First-principles data

Calculations on VNb<sub>2</sub>Rh<sub>3</sub> (space group P4/mmm, no. 123) with SevenNet-l3i5 (machine-learned potential) yield a formation energy of -0.39 eV/atom. Calculations on Co<sub>3</sub>In<sub>2</sub>Ge<sub>2</sub> (space group Immm, no. 71) with DFT-r2SCAN yield a density of 8.757 g/cm³, a mean distance to the nearest neighbour of 2.434 Å, a lattice constant a of 3.867 Å, a lattice constant b of 4.469 Å, a lattice constant c of 12.11 Å and a mean distance from the In site to its 12 nearest neighbours of 2.807 Å. With DFT-HSE06, we obtain for Ca<sub>3</sub>MgPAsI<sub>2</sub> (space group Pm, no. 6) a computed smallest direct gap of 2.239 eV. With HSE12s+SOC, we obtain for ZnAl3 (space group C2/m) a computed band gap of 0.00 eV. With DSH, we obtain for Ca<sub>2</sub>Y<sub>4</sub>SO<sub>7</sub> (space group R3m, no. 160) a computed band gap of 6.03 eV. With PBEsol+DMFT, we obtain for Mo<sub>2</sub>C (space group P-3m1, no. 164) a largest lasting moment of a d shell in the paramagnet of 0.068 μB, a largest instantaneous moment of a d shell of 1.749 μB and a mass enhancement of the quasiparticles of 1.104. Calculations on ScPSe (space group I4/mmm, no. 139) with PET-OMat-S (machine-learned potential) yield an elastic constant C44 of 51.90 GPa, a Poisson's ratio (Hill average) of 0.235, a longitudinal speed of sound in a polycrystal of 5.586 km/s, a transverse speed of sound in a polycrystal of 3.287 km/s and an elastic Debye temperature of 411.3 K. With DFT-HSE06, we obtain for LaPtSi (space group Fdd2, no. 43) a computed band gap of 0.00 eV. In experiments on LaPtSi (tI12, I41md), the band gap is 0 eV (a metal, no gap). Calculations on KNaCdO2 (space group C2/m) with DFT-HSE06 yield a computed smallest direct gap of 2.473 eV. Calculations on CdPb3SSeTe2 (space group Cm) with DFT-r2SCAN yield a mean electron effective mass of 0.27 m_e. With DFT-HSE06, we obtain for Mg<sub>3</sub>Cd<sub>3</sub>Se<sub>5</sub>Te (space group P3m1, no. 156) (uniaxial strain ∥ [0001]: -2.4%) a mean transverse strain of 0.738 %. With HSE06+D3, we obtain for Mg<sub>2</sub>CaI<sub>6</sub> (space group C2/m, no. 12) a density of 4.155 g/cm³, a mean distance to the nearest neighbour of 2.944 Å, a lattice constant a of 18.74 Å, a lattice constant b of 4.259 Å, a lattice constant c of 8.788 Å and a β of the conventional cell of 104.3 °. Calculations on MoNb2W3 (space group P4/mmm) with HISS+SOC yield a volume of 16.3 Å³/atom. Calculations on ordered Ta<sub>0.5</sub>Nb<sub>0.5</sub> (space group Fd-3m, no. 227) with DFT (LDA) yield a formation energy of 0.00 eV/atom. Calculations on Mg<sub>4</sub>Se<sub>3</sub>O (space group P-43m, no. 215) with DFT-PBEsol yield a computed band gap of 0.92 eV. With DFT-HSE06, we obtain for Y<sub>4</sub>NiCu<sub>3</sub> (space group P4/mmm, no. 123) (constrained to the Sc<sub>4</sub>NiCu<sub>3</sub> lattice) a computed band gap of 0.00 eV.